We ran DFT (r2SCAN) on the Y-Hf-Pt compound YHfPt in P4/nmm and found that its principal component of the electric field gradient at the platinum site is 0.77 ×10²¹ V/m² and its asymmetry parameter of the electric field gradient at Pt is 0.00.